Calculated properties

compound; space group; case; functional; result
CdxMg1−xSe (x = 0.743); F-43m; random mixed crystal; r2SCAN+rVV10; "average nearest-neighbor distance d(Cd–Se) 2.64 Å; average nearest-neighbor distance d(Mg–Se) 2.57 Å"
NixFe1−xCO3 (x = 0.25); R-3c; random mixed crystal; r2SCAN+U; "average nearest-neighbor distance d(Ni–O) 2.09 Å; average nearest-neighbor distance d(Fe–O) 2.14 Å"
CuInxAl1−xTe2 (x = 0.5); I-42d; random mixed crystal; r2SCAN+rVV10; "average nearest-neighbor distance d(In–Te) 2.80 Å; average nearest-neighbor distance d(Al–Te) 2.64 Å"
Ba0.108Sr0.892O; Fm-3m; random alloy; r²SCAN; "average nearest-neighbor distance d(Ba–O) 2.68 Å; average nearest-neighbor distance d(Sr–O) 2.59 Å"
ScxMn1−xB2 (x = 0.75); P6/mmm; random mixed crystal; r²SCAN; "average nearest-neighbor distance d(Sc–B) 2.49 Å; average nearest-neighbor distance d(Mn–B) 2.47 Å"
CrxTa1−xB2 (x = 0.5); P6/mmm; random mixed crystal; r²SCAN; "average nearest-neighbor distance d(Cr–B) 2.37 Å; average nearest-neighbor distance d(Ta–B) 2.40 Å"
CaMnxTi1−xO3 (x = 0.5); Pnma; random mixed crystal; r2SCAN+U; "average nearest-neighbor distance d(Mn–O) 1.91 Å; average nearest-neighbor distance d(Ti–O) 1.95 Å"
GeS0.625Se0.375; Pnma; random alloy; r2SCAN+rVV10; "average nearest-neighbor distance d(Ge–S) 2.43 Å; average nearest-neighbor distance d(Ge–Se) 2.55 Å"
Mg(TixCr1−x)2O4 (x = 0.25); C2/m; random mixed crystal; r2SCAN+U; "average nearest-neighbor distance d(Ti–O) 2.06 Å; average nearest-neighbor distance d(Cr–O) 2.00 Å"
WxMo1−xS2 (x = 0.5); P6_3/mmc; random mixed crystal; r2SCAN+rVV10; "average nearest-neighbor distance d(W–S) 2.40 Å; average nearest-neighbor distance d(Mo–S) 2.41 Å"
CuIn0.5Sc0.5O2; R-3m; random alloy; r²SCAN; "average nearest-neighbor distance d(In–O) 2.18 Å; average nearest-neighbor distance d(Sc–O) 2.13 Å"
HfxZr1−xN (x = 0.733); Fm-3m; random mixed crystal; r²SCAN; "average nearest-neighbor distance d(Hf–N) 2.26 Å; average nearest-neighbor distance d(Zr–N) 2.30 Å"
Ti2.5V2.5Se4; I4/m; random mixed crystal; r²SCAN; "mean separation between nearest-neighbor titanium atoms 2.85 Å; average nearest-neighbor distance d(Ti–V) 2.83 Å; average nearest-neighbor distance d(Ti–Se) 2.64 Å; mean separation between nearest-neighbor vanadium atoms 2.80 Å; average nearest-neighbor distance d(V–Se) 2.62 Å"
La3Ta0.5Sb0.5O7; Cmcm; random mixed crystal; r²SCAN; "average nearest-neighbor distance d(Ta–O) 2.00 Å; average nearest-neighbor distance d(Sb–O) 2.00 Å"
ScMg0.5Al0.5; Pm-3m; random alloy; r²SCAN; "average nearest-neighbor distance d(Sc–Mg) 3.04 Å; average nearest-neighbor distance d(Sc–Al) 2.98 Å"
CuBSSe; I-42d; random mixed crystal; r²SCAN; "average nearest-neighbor distance d(B–S) 1.96 Å; average nearest-neighbor distance d(B–Se) 2.08 Å"